{"formula": "Sc6Cu2Ga", "sg": "Immm", "xc": "r2SCAN", "resistivity times mean free path along worst axis [×10⁻¹⁶ Ω m²]": 38.9, "spin polarisation of current [%]": -4}
{"formula": "SrCuAu4In2", "sg": "R-3m", "xc": "r2SCAN", "resistivity times mean free path along worst axis [×10⁻¹⁶ Ω m²]": 36.6}
{"formula": "LaPd4Ge (lanthanum palladium germanide)", "sg": "Cmmm, no. 65", "xc": "r2SCAN", "resistivity times mean free path along worst axis [×10⁻¹⁶ Ω m²]": 24.2}
{"formula": "Y8As4PSe3", "sg": "R-3m, no. 166", "xc": "r2SCAN", "resistivity times mean free path along worst axis [×10⁻¹⁶ Ω m²]": 20.9}